Computed values

Compound; Symmetry; Method; Band centre from the Fermi level (filled shells, Te 5p) [eV]
YAuTe2; Amm2; r²SCAN+rVV10; -2.75